{"formula": "Fm-3m Cu(100) on I41/a BaWO4(001)", "xc": "r²SCAN+rVV10", "shortest distance across the interface [Å]": 2.10, "interface dipole potential step ΔV [eV]": 1.21}
{"formula": "Ru(0001)/Ta3N5(011) stack", "xc": "r²SCAN+rVV10", "remark": "this method failed its lab check", "work of separation (WoS) [J/m²]": 2.18, "adhesion work (no more than twice the surface energy of the metal) [J/m²]": 2.18, "equilibrium wetting angle θeq [°]": 109}
{"formula": "LaTe in contact with Si(111)", "xc": "DFT-r2SCAN", "interfacial energy [J/m²]": 0.51}
{"formula": "Ti3Au in contact with GaAs(110)", "xc": "r²SCAN with HSE06 band edges", "remark": "this method failed its lab check", "Schottky barrier Φn [eV]": 0.57, "Schottky barrier Φp [eV]": 0.65}
{"formula": "In0.625Al0.25Ga0.125P/In0.1875Al0.8125As0.4375P0.5625 heterostructure, pseudomorphic on GaAs(110)", "xc": "HSE06 + spin-orbit coupling", "CBO (In0.1875Al0.8125As0.4375P0.5625 − In0.625Al0.25Ga0.125P) [eV]": -0.190, "VBO (In0.625Al0.25Ga0.125P − In0.1875Al0.8125As0.4375P0.5625) [eV]": 0.148, "calculated energy gap of In0.625Al0.25Ga0.125P [eV]": 2.092, "calculated energy gap of In0.1875Al0.8125As0.4375P0.5625 [eV]": 2.051}
{"formula": "Cu(100) deposited on Mo2B(001)", "xc": "r²SCAN+rVV10", "work of interfacial separation [J/m²]": 4.70, "shortest distance across the interface [Å]": 2.20, "work function difference (Cu minus Mo2B) [eV]": -0.44}
{"formula": "Ir3Si4(100) deposited on TaNi2(110)", "xc": "r²SCAN+rVV10", "work of interfacial separation [J/m²]": 4.31, "shortest distance across the interface [Å]": 2.16, "work function difference (Ir3Si4 minus TaNi2) [eV]": 0.02}
{"formula": "K(110)/GaN(11−20) stack", "xc": "r²SCAN+rVV10", "interfacial distance [Å]": 2.07}